[DFT (LDA)] wurtzite-structure GaN containing 16.7 at.% beryllium and 16.7 at.% hafnium relative to total cations, stress-free, one quasi-random Ga32Be8Hf8N48 cell (remark: not checked against measurements): stiffened longitudinal acoustic velocity along c = 6.76 km/s
[DFT (r2SCAN)] Hf,C-codoped wurtzite Al₀.₆₇Sc₀.₃₃N with 8.33% of the cation sites occupied by Hf and 8.33% of the anion sites by C, stress-free, one quasi-random Al28Sc16Hf4C4N44 cell: stiffened longitudinal acoustic velocity along c = 7.69 km/s
[DFT (LDA)] wurtzite ZnS with Cd on 4.17% of the cation sites, stress-free, one quasi-random Zn46Cd2S48 cell (remark: not checked against measurements): stiffened longitudinal acoustic velocity along c = 6.06 km/s
[hybrid DFT (HSE06)] w-ZnO with 12.5% Sc and 6.25% compensating vacancies on the cation sublattice, stress-free, one quasi-random Zn39Sc6O48 cell (remark: not checked against measurements): stiffened longitudinal acoustic velocity along c = 5.82 km/s